Ag1 As1 Ba1 (P63/mmc) / DD-RSH-CAM with spin-orbit coupling / calculated bandgap energy: 0.6 eV
Be1 Co2 Re2 Si1 (Cmcm) / r2SCAN / calculated bandgap energy: 0.0 eV